Simulation summary

hexagonal Fe3Al2Si (10-10) surface (#194), 4.1 Å thick film / GGA-PBEsol / near-Fermi-level density of states (DOS, window half-width ≈ 0.2 eV): 1.063 states/eV per atom / spin polarization around the Fermi energy: -46.29 % / maximum atom-resolved spin moment: 2.283 Bohr magnetons
monoclinic Y2Al3Si2 (001) surface (#12), 6.4 Å thick film / mBEEF / near-Fermi-level density of states (DOS, window half-width ≈ 0.2 eV): 0.243 states/eV per atom
HfPdCu, (110)-oriented film, thickness of about 7 Å, with substitution of the outermost Cu by Mn / r²SCAN / near-Fermi-level density of states (DOS, window half-width ≈ 0.2 eV): 0.651 states/eV per atom / spin polarization around the Fermi energy: -26.84 % / maximum atom-resolved spin moment: 4.083 Bohr magnetons
tetragonal AuAl (110) surface (#140), 12.3 Å thick film / MVS (remark: doubtful) / near-Fermi-level density of states (DOS, window half-width ≈ 0.2 eV): 0.279 states/eV per atom
BaSrZn2Sn2 (P-3m1), (11-20) surface, 6.9 Å film / GGA-PBEsol / near-Fermi-level density of states (DOS, window half-width ≈ 0.2 eV): 0.625 states/eV per atom
tetragonal FeCu2Al4 (101) surface (#139), 7.6 Å thick film / GGA-PBEsol / near-Fermi-level density of states (DOS, window half-width ≈ 0.2 eV): 0.599 states/eV per atom
orthorhombic ZrMnGe (010) surface (#62), 5.6 Å thick film / r²SCAN / near-Fermi-level density of states (DOS, window half-width ≈ 0.2 eV): 0.680 states/eV per atom / spin polarization around the Fermi energy: 5.03 % / maximum atom-resolved spin moment: 3.760 Bohr magnetons
Nb2IrPd, (110)-oriented film, thickness of about 8 Å, with substitution of the outermost Nb by V / HSE / near-Fermi-level density of states (DOS, window half-width ≈ 0.2 eV): 0.489 states/eV per atom